DFT results

the cubic silver chloride (100)/cubic gallium arsenide (100) interface, lattice match 2 was studied in r2SCAN+rVV10, where its interfacial work of separation equals 1.01 J/m^2, its shortest film–substrate distance equals 2.56 angstrom and its interface dipole (ID) equals -0.594 eV. the tetragonal hafnium dihydride (101)/cubic gold(111) interface, lattice match 2 was studied in r2SCAN+rVV10, where its interfacial work of separation equals 2.31 J/m^2, its shortest film–substrate distance equals 2.28 angstrom and its contact potential difference (CPD) equals -1.37 eV.